Calculated properties

According to DD-r2SCAN + one-dimensional multiphonon theory with HSE06 coupling, vanadium (V, which isn't a vacancy) on Hf's site in monoclinic HfO2 (P21/c) (net spin 1 μB at charge 0 and 2 μB at charge -1) (remark: the host also self-traps holes; from an extrapolated curve; other routes probably dominate; such values missed their lab check badly, and real capture can be far faster) has a hole capture cross-section σp at 300 K via direct multiphonon emission, defect charge q = -1 before capture of 2.1e-19 cm².